Fr2GeTe3O12 in R-3m / r2SCAN meta-GGA / valence-band separation Ev1 − Ev2 0.06 eV
C6H10O3 in P32 / r2SCAN+rVV10 / valence-band separation Ev1 − Ev2 0.03 eV
Li2In2SiSe6 in Cc / r2SCAN+rVV10 / valence-band separation Ev1 − Ev2 0.00 eV
SrSnSe2 in P21/m / r2SCAN+rVV10 / valence-band separation Ev1 − Ev2 0.09 eV
La3In2Ga3O12 in Ia-3d / r2SCAN meta-GGA / valence-band separation Ev1 − Ev2 0.00 eV
LiLaBe2H8 in P-3 / r2SCAN meta-GGA / valence-band separation Ev1 − Ev2 0.00 eV
CsTlGeF6 in P312 / r2SCAN meta-GGA / valence-band separation Ev1 − Ev2 1.27 eV
In2GaF5 in I4mm / r2SCAN+rVV10 / valence-band separation Ev1 − Ev2 0.58 eV
Li2CuTaSe4 in P-42m / r2SCAN+rVV10 / valence-band separation Ev1 − Ev2 0.00 eV
CaY2Te4 in Imma / r2SCAN+rVV10 / valence-band separation Ev1 − Ev2 0.01 eV
Tl2HgCl2 in Cmcm / r2SCAN+rVV10 / valence-band separation Ev1 − Ev2 1.80 eV
K2SeS2O6 in P21/c / r2SCAN meta-GGA / valence-band separation Ev1 − Ev2 0.00 eV
Mg3In2Se6 in R3 / r2SCAN+rVV10 / valence-band separation Ev1 − Ev2 0.29 eV
Pr(OH)2Cl in P21/m / r2SCAN meta-GGA / valence-band separation Ev1 − Ev2 0.07 eV
C16H20N10O4S2Zn in P-1 / r2SCAN+rVV10 / valence-band separation Ev1 − Ev2 0.00 eV
CaSn2S5 in P-1 / r2SCAN+rVV10 / valence-band separation Ev1 − Ev2 0.05 eV
K6O2BrCl in Cmmm / r2SCAN+rVV10 / valence-band separation Ev1 − Ev2 0.00 eV
PN4H8Cl in Pbcn / r2SCAN+rVV10 / valence-band separation Ev1 − Ev2 0.00 eV
K2BaSb2O7 in I4/mmm / r2SCAN meta-GGA / valence-band separation Ev1 − Ev2 0.00 eV
Ba3CdSi2O8 in P-3m1 / r2SCAN meta-GGA / valence-band separation Ev1 − Ev2 0.00 eV
ZnIBr2 in P1 / r2SCAN+rVV10 / valence-band separation Ev1 − Ev2 0.06 eV
GeSb2Te4 in Pbam / r2SCAN+rVV10 / valence-band separation Ev1 − Ev2 0.00 eV
BaSr3P2Br2 in Cm / r2SCAN+rVV10 / valence-band separation Ev1 − Ev2 0.01 eV
KRa2BiO5 in Immm / r2SCAN meta-GGA / valence-band separation Ev1 − Ev2 0.07 eV
Cs3LaI6 in P42/m / r2SCAN+rVV10 / valence-band separation Ev1 − Ev2 0.00 eV
C19H12O2S2 in C2/c / r2SCAN+rVV10 / valence-band separation Ev1 − Ev2 0.00 eV
Rb2S2O3·H2O in C2/m / r2SCAN meta-GGA / valence-band separation Ev1 − Ev2 0.38 eV
Sb2Se2BrCl in P3m1 / r2SCAN+rVV10 / valence-band separation Ev1 − Ev2 0.51 eV
Sr3BiRhO6 in R-3c / r2SCAN meta-GGA / valence-band separation Ev1 − Ev2 0.22 eV
Cs2Mg(H2P2O7)2·2H2O in P-1 / r2SCAN meta-GGA / valence-band separation Ev1 − Ev2 0.01 eV
Cs2SnIBrCl2 in I4mm / r2SCAN+rVV10 / valence-band separation Ev1 − Ev2 1.88 eV
LaYTe3 in Cmcm / r2SCAN+rVV10 / valence-band separation Ev1 − Ev2 0.26 eV